First-principles data

A chlorine dopant on an oxygen site (ClO) (next to 3 Co and 1 Cu) in CrCoCu2O4 (C2/m) (1/16 substitution) was studied in r²SCAN (remark: doubtful: the cell isn't fully relaxed), where its total magnetization of the cell equals 9 μB and its maximum spin magnetic moment on a single atom equals 2.734 μB.